| Formula | Symmetry | Method | Result |
|---|---|---|---|
| La4PdS7 | C2/m, #12 | r²SCAN | shear modulus G 24.6 GPa; modulus of elasticity in tension 65.7 GPa; negative ratio of transverse to axial strain 0.34; ρ_calc 4.92 g/cm^3; modulus of hydrostatic compression 64.3 GPa; universal anisotropy 2.1 |
| K2Cu3Zn(PO4)3F | P21/m | r²SCAN | slope of Eg versus pressure -11.4 meV/GPa; theoretical band gap volume deformation potential 0.50 eV; theoretical direct-gap volume deformation potential aV 0.48 eV; volume scaling exponent of the magnetic moment 0.00; modulus of hydrostatic compression 43.9 GPa |
| Mg2RuSn | P63/mmc | r²SCAN | L* 73; redness (a*) 1; CIELAB b* (+ yellow, − blue) 12; C* value in CIELAB color space 12 |
| NaPSe4 | Ama2, #40 | r2SCAN+rVV10 | formation energy relative to the convex hull 105 meV/atom; cohesive energy 2.92 eV/atom; ρ_calc 3.79 g/cm^3 |